Calculated properties

Compound & Symmetry & System & Theory & Calculated minimum vertical band gap [eV] \\
\hline
Sn$_3$GeSi$_2$N$_8$ & Pm & - & r2SCAN meta-GGA & 1.721 \\
BaAl$_2$TiO$_6$ & P4/mmm & - & DFT (PBEsol) & 0.912 \\
MoSe$_2$ & - & sheet & DFT (PBEsol) & 1.584 \\
Pb$_2$TiZrO$_6$ & P4/mmm & - & r2SCAN meta-GGA & 2.737 \\